Calculated properties

Compound & Method & Remark & Result \\
\hline
amorphous Ti39Al37Hf24 oxide & r2SCAN with HSE06's shift & a learned potential made the glass & calculated Tauc optical gap 4.189 eV; refractive index (633 nm) 2.069 \\
amorphous Si30Ge19S37Te14 & r2SCAN with HSE06's shift & a learned potential made the glass; this method failed a lab check: Tauc gap, between like materials & calculated Tauc optical gap 1.390 eV \\
amorphous Ta64Nb27Si9 oxide & r2SCAN with HSE06's shift & a learned potential made the glass & calculated Tauc optical gap 4.389 eV; refractive index (633 nm) 2.094 \\
amorphous Al48Si25Na15Y12 oxide & r2SCAN with HSE06's shift & a learned potential made the glass & calculated Tauc optical gap 6.166 eV; refractive index (633 nm) 1.612 \\